First-principles data

rigid-ion Morse (force field) run on Mg1 O2 Zn1 (R-3m, no. 166) finished: ΔE relative to Fmm2 = -116.6 meV/atom
GFN1-xTB (tight binding) run on w-boron nitride finished: ΔE relative to Fmm2 = -92.73 meV/atom